Simulation summary

## Zr2GaC MAX phase
SevenNet-0 (machine-learned potential) results
GH: 42.06 GPa
polycrystalline Young's modulus (Hill): 113.0 GPa
stiffness matrix element C11: 171.5 GPa
stiffness matrix element C12: 81.13 GPa
stiffness matrix element C13: 101.5 GPa
stiffness matrix element C33: 174.9 GPa